Computed values

According to ωB97M-V with measured sublimation enthalpies, the reaction Rh(Me-amd)(CO)2(g) + NH3(g) → Rh(s) + 3 HCN(g) + 2 CO(g) + 5/2 H2(g) + CH4(g) (Me-amd: N,N'-dimethylacetamidinate) (remark: this method missed its lab check) has an enthalpy of reaction at 298 K of 3.74 eV.

According to HSE06 on r²SCAN geometries, a Zn atom (bonded to 4 O; to 5 O without the defect; 3.77 Å from the defect) at an O vacancy (charge 0; the missing O was bonded to 1 In, 1 Ga and 1 Zn; nearest metals Zn at 1.5 Å, Ga at 1.7 Å, In at 2.7 Å, Zn at 3.2 Å and Zn at 3.4 Å) in amorphous multicomponent oxide with In, Ga and Zn cations in a mole ratio of 5:1:6 (remark: such values missed their lab check; a learned potential made the glass; it may ionize in a larger cell) has a zinc-67 quadrupolar coupling C_Q of 16.1 MHz.

At the r²SCAN-D4//ωB97X-D3(BJ) level, the formation of the RuF₂⁺/OH⁻ ion pair in electron collisions with free RuF₂(OH) molecules (remark: not checked against measurements) shows a 0 K thermochemical limit for the reaction of 11.27 eV.

According to optB88-vdW//r²SCAN+rVV10, the reaction SiH3(NSi2H6) → SiH2(NSi2H6)* + H* on bare W(110) surface (A = 1.13 nm² per cell) (remark: not checked against measurements) has a reaction energy from the separated reactants to the adsorbed products of -5.75 eV.

At the HSE06 level, polar orthorhombic (space group No. 29) ZrO₂ co-substituted with Gd (12.5% of cation sites) and Ti (6.25% of cation sites) plus compensating O-site vacancies (3.12% of O sites) (no applied stress, one SQS realization with cell contents Zr₂₆Gd₄Ti₂O₆₂) (remark: not checked against measurements; the polar phase is strongly distorted) shows a B_VRH of 200 GPa and a Hill average of the shear modulus, μH of 88 GPa.

At the r²SCAN+rVV10 level, a surface Si atom (bonded to 3 O, and to N of the adsorbate; 1.0 Å below the adsorbate-free surface's top heavy atom) beside reacted trisilylamine (split into H6NSi2 (on Si) and SiH3 (on O)) on dried amorphous SiO2, with strained, exposed Si and 1.4 free OH per nm² (coverage 0.69 per nm²) (remark: one small patch, and a learned potential made the glass; the surface is metastable, as it has a lower form; other products may be lower) shows a smallest bonded Si–O distance of 1.64 Å, a max. Si-O bond distance of 1.65 Å and an interatomic distance of the Si-N bond (substrate to adsorbate) of 1.70 Å.

At the PBE0-D3(BJ) level, gaseous GaBr3(PH3) shows a coordination bond length Ga-Br, central atom to ligand of 2.295 Å, a coordination bond length Ga-P, central atom to ligand of 2.476 Å, a central Ga atomic charge from intrinsic atomic orbitals of 0.47 e and a q_Bader(Ga), central atom of 1.39 e.

According to ωB97M-V//ωB97X-D3(BJ), gaseous Co(allyl)(CO)3 (name: (allyl)tricarbonylcobalt) has a weight of C-centered 2p orbitals in the rearranged anion's excess-electron orbital of 64 %, a weight of Co-centered 3d orbitals in the rearranged anion's excess-electron orbital of 22 %, a weight of C-centered 2s orbitals in the rearranged anion's excess-electron orbital of 7 % and a root-mean-square (RMS) radius of the attached electron's orbital in the structurally rearranged anion of 2.1 Å.

At the ωB97M-V//ωB97X-D3(BJ) level, the gas-phase dissociation AuCl(PMe3)⁻ (in loosely held pieces) → AuCl⁻ + PMe3 (remark: not checked against measurements; the ion is at best metastable; a dipole-bound anion wouldn't show in this basis) shows a dissociation energy at 0 K of 0.39 eV.

According to PBEsol ΔSCF on r²SCAN+rVV10 geometries, a Cl atom (in Cl2HMoO2; bonded to Mo; one of 2 alike) of reacted MoO2Cl2 (split into Cl2MoO (on H and Si) and O (on Si)) on Si(111) with a full monolayer of H, one bound to each top Si atom (surface coverage 0.87 nm⁻²) (remark: its lab check passed, but had no case like this; other products may be lower) has an EB(Cl 2p3/2) (adsorbate-free surface E_vac = 0, calibrated to one experimental line) of 202.35 eV.

At the PBEsol ΔSCF on r²SCAN+rVV10 geometries level, a C atom (in C6H18HfN3; bonded to 3 H and N; one of 6 alike) of the adsorbed product of the step N-H* + Hf(NMe2)4 → N-Hf(NMe2)3* + HNMe2 on AlN(10-10), with one NH2 on each top Al and one H on each top N (coverage 1.08 per nm²) (remark: not checked against measurements; the product may have lower forms) shows a C 1s binding energy minus that of C bonded to 3 H and one N in Hf(NMe2)4 gas of -1.58 eV.

According to B2GP-PLYP-D3(BJ)//ωB97X-D3(BJ), the gas-phase dissociative ionization e⁻ + InCl2(OMe) → InCl2 + OCH3⁺ (rearranged) + 2 e⁻ (remark: not checked against measurements) has a 0 K thermochemical limit for the reaction of 10.05 eV.

According to ωB97M-V//r²SCAN+rVV10, 3-hexyne adsorbed on hydroxylated monoclinic ZrO2(-111), with 4.5 bridging OH per nm² (molecular adsorbate, areal density 0.75 nm⁻²) (remark: not checked against measurements) has a binding energy to the surface (negative if bound) of -0.86 eV.

At the r²SCAN ΔSCF level, substitutional Nb on the Ga site (Nb_Ga) in InGaZnO₄ [P2/m] (Ga and Zn ordered in rows, charge +2, atom: Zn with 4 O at 1.93 to 2.05 Å, 3.3 Å from the defect) (remark: such values missed their lab check, which had only other elements) shows a Zn 2p core-level shift relative to the perfect crystal of 0.88 eV, a Zn 2p initial-state CLS vs. defect-free bulk of 0.93 eV and a final-state contribution to the Zn 2p core-level shift relative to the perfect crystal of -0.05 eV.

At the rev-vdW-DF2 level, the dissociation of adsorbed CCHCHCHC(C)CHC into adsorbed CCHC(C)CHCHCC and H on CN-precovered Ru(0001) (2.0 CN per nm²) (in-plane cell area 1.02 nm²) shows a length of the breaking C-H bond in the transition state of 1.48 Å, an imaginary frequency of the transition state (magnitude, rigid slab) of 867 1/cm, a net Bader charge on the adsorbate in the activated complex of -1.43 e and a zero-point vibrational energy correction to the forward reaction barrier of -0.20 eV.

According to scalar-relativistic LDA, an isolated neutral Ne–Ti atom pair (lowest state found, head-on (180° c.m. scattering), c.m. energies) (remark: not checked against measurements) has a minimum internuclear distance at a collision energy of 1 eV of 1.785 Å, a minimum internuclear distance at a collision energy of 3 eV of 1.570 Å, a minimum internuclear distance at a collision energy of 10 eV of 1.324 Å, a minimum internuclear distance at a collision energy of 30 eV of 1.088 Å, a minimum internuclear distance at a collision energy of 100 eV of 0.803 Å and a minimum internuclear distance at a collision energy of 300 eV of 0.586 Å.

According to PBE0-D3(BJ)//ωB97X-D3(BJ), the gas-phase dissociative ionization e⁻ + SnHEt → SnH⁺ + C2H5 + 2 e⁻ (remark: not checked against measurements) has a 0 K thermochemical limit for the reaction of 9.39 eV.

At the a mean-field microkinetic model on r²SCAN+rVV10//rev-vdW-DF2 (worse than guessing on published processes) level, thermal ALD of CoSi on Co/Si-terminated CoSi(100) from Co(CO)3(NO), then SiH2Cl2 (doses: 10 Pa for 2 s then 100 Pa for 10 s, with 5 s purges) (remark: this model missed its lab check; growth from the precursor alone may be false; the model has no sink for the precursor's carbon, so any that stays limits growth; some by-products' volatility is assumed; saturation is unsure, as dense layers rebuild the surface; the slab's lower magnetic state isn't used; unlimited, CVD-like growth from an endless supply of gas, off the film's composition, with solid SiO2 favoured; the amount may depend on the film's assumed reach; the precursor alone deposits more if its residues can form a compound) shows a net Co deposition per ALD cycle at 300 °C of 100 atoms/nm², a net Si deposition per ALD cycle at 300 °C of 200 atoms/nm², a net Co deposition per ALD cycle at 400 °C of 160 atoms/nm² and a net Si deposition per ALD cycle at 400 °C of 330 atoms/nm².

At the transition-state theory on RPBE//r²SCAN+rVV10 level, the etch step (*N)2(*NH)Si(NH2) + HF(g) + NH3(g) → (*N)(*NH)SiF(NH2) + *NH + NH3(g) (HF breaking the Si-N back bond (to *N), with NH3 as the proton's relay) on NH₂/NH-terminated β-Si₃N₄(0001) (6.0 and 6.0 nm⁻², respectively) (surface area of 1.50 nm² per cell) (remark: r2SCAN+rVV10 missed its lab check on barriers) shows a log10 of the first-order rate constant in s⁻¹ for reaction of the adsorbed reactant at 25 °C of -22.8, a log10 of the first-order rate constant in s⁻¹ for reaction of the adsorbed reactant at 250 °C of -7.8 and a log10 of the first-order rate constant in s⁻¹ for reaction of the adsorbed reactant at 600 °C of 0.2.

According to r²SCAN, a Zn atom (bonded to 4 O; 3.18 Å from the defect) at interstitial H (charge -1; as H on metal; nearest metals Zn at 1.7 Å, In at 1.9 Å, Ga at 2.4 Å, Zn at 3.2 Å and In at 3.3 Å) in amorphous multicomponent oxide with In, Ga and Zn cations in a mole ratio of 3:1:2 (remark: not checked against measurements; a learned potential made the glass; usually not the lowest form at this charge; without the cell's charged background, about 0.2 eV higher per unit of positive charge; with the core hole its sign may differ) has an initial-state Zn 1s core-level shift (CLS) from the mean Zn binding energy in the defect-free film of -0.18 eV and an initial-state Zn 1s core-level binding energy shift relative to the same atom in the defect-free structure of -0.07 eV.

At the optB88-vdW//rev-vdW-DF2 level, the reaction SiClOH* → SiOH* + Cl* on Ru/Si-terminated CsCl-type RuSi(110) (remark: not checked against measurements) shows a reaction energy with each species adsorbed separately of 0.51 eV.

According to HSE06, defect complex of an oxygen vacancy and an added hydrogen atom near the a-Al₂O₃/a-InGaZnO₄ heterointerface (6.6 angstroms inside the InGaZnO₄ (amorphous) from interface 2) (remark: one site in one model; a lower structure may be missing; the passivant doesn't stay bonded at the defect; includes a wider rearrangement of the stack; not checked against measurements) has an Eb (positive if bound) vs. interstitial H 4.7 Å into amorphous InGaZnO₄, EF at the valence band maximum of amorphous InGaZnO₄ of -0.21 eV and a H dissociation energy to interstitial H 4.7 Å into a-InGaZnO₄, EF at mid-gap of a-InGaZnO₄ of -0.21 eV.

According to harmonic transition-state theory on rev-vdW-DF2, the reaction Mo(CH2CHCH2)Cp(CO)* → MoCp(CO)* + CH2CHCH2* on Mo(110) (remark: this method missed its lab check on barriers) has a log10 of the forward rate constant in s⁻¹ at 200 °C of 10.3, a log10 of the forward rate constant in s⁻¹ at 300 °C of 10.8 and a log10 of the forward rate constant in s⁻¹ at 400 °C of 11.1.

At the r²SCAN ΔSCF on r²SCAN+rVV10 geometries level, an O atom (in O2; bonded to O, and to Cu of the surface) of reacted O3 (split into O2 (on Cu) and O (on Cu)) on bare Cu(111) (coverage 1.14 per nm²) (remark: not checked against measurements; other products may be lower) shows an O 1s XPS BE shift (ref. O bonded to O in O₃ gas, adsorbate-free surface WF added) of -7.04 eV, an initial-state component of the O 1s binding-energy shift with respect to O bonded to one other O in the free O₃ molecule (vacuum-referenced by adding the adsorbate-free surface's work function) of -2.05 eV and a final-state contribution ΔE_final to the O 1s BE shift from O bonded to a neighboring O in gaseous O₃ (vacuum-referenced by adding the adsorbate-free surface's work function) of -4.99 eV.